| Formula | Symmetry | Case | Method | Nearest-neighbor distance averaged over all atoms [Å] | z_max − z_min of the slab's atomic positions [Å] | Separation of the closest pair of atoms [Å] |
|---|---|---|---|---|---|---|
| aluminum arsenide | - | (1 1 0) face, 12.0 Å slab | DFT-PBEsol | 2.445 | 10.52 | 2.430 |
| CsCl-type ScRu | - | (1 1 0) face, 13.4 Å slab | DFT-PBEsol | 2.711 | 11.16 | 2.697 |
| HfMoN2 | P-6m2 | (11-20) surface, 7.2 Å film | DFT-PBEsol | 2.058 | 6.093 | 1.994 |
| In2Bi | P-6m2, no. 187 | (11-20) face, 13.6 Å slab | DFT-PBEsol | 3.147 | 11.13 | 3.038 |